Q: What does HSE06+D3(BJ) give for the Mg_In defect in Bi2Te3-type In2Te3 (space group R-3m, #166) (1 in 14)?
A: The energy of substitution is -0.67 eV.

Q: What does r²SCAN+D3(BJ)-ATM give for the Pt_Sn defect in ZrSnS2Se2 (space group C2/m, #12) (1 in 6)?
A: The energy of substitution is 0.16 eV.